Calculated properties

When three-step thermal ALD of Ru on the Ru(0001) surface with sequential [RuCl2(CO)3]2, HI and H2 exposures (doses: 10 Pa for 2 s then 100 Pa for 10 s then 100 Pa for 10 s, with 5 s purges) is calculated with a mean-field microkinetic model on optB88-vdW//rev-vdW-DF2 (worse than guessing on published processes) (remark: this model missed its lab check; the model has no sink for the precursor's carbon, so any that stays limits growth; unlimited, CVD-like growth from an endless supply of gas), the net growth per cycle (GPC) of Ru at 400 °C is 15 atoms/nm².
When thermal ALD of RuSi on Ru/Si-terminated CsCl-type RuSi(110) from Ru(Me-amd)2(CO)2, then SiH3Cl (doses: 10 Pa for 2 s then 100 Pa for 10 s, with 5 s purges, Me-amd: N,N'-dimethylacetamidinate) is calculated with a mean-field microkinetic model on r2SCAN+rVV10//rev-vdW-DF2 (worse than guessing on published processes) (remark: this model missed its lab check; growth from the precursor alone may be false; the model has no sink for the precursor's carbon, so any that stays limits growth; saturation is unsure, as dense layers rebuild the surface; no growth of RuSi, with solid C favoured; that may be false, as this functional puts deposition too far uphill; not yet steady), the net growth per cycle (GPC) of Ru at 100 °C is 0.0066 atoms/nm², the net growth per cycle (GPC) of Si at 100 °C is 0.00 atoms/nm², the net growth per cycle (GPC) of Ru at 300 °C is 0.011 atoms/nm² and the net growth per cycle (GPC) of Si at 300 °C is 0.00 atoms/nm².